Computed values

Calculations on Cs2Ni2Cl3I3 (Cm, no. 8) (+0.5% strain applied along the [001] axis) with DFT-PBE yield a lattice constant a of 13.64 Å, a lattice constant b of 8.016 Å, a lattice constant c of 6.445 Å, a density of 4.116 g/cm³, a mean distance to the nearest neighbour of 2.776 Å and a shortest distance from I to its first shell of neighbours of 2.754 Å.